First-principles data

BEEF-vdW run on AgLiSb2Sr2 (space group P-6m2) finished: calculated min. direct gap = 0.515 eV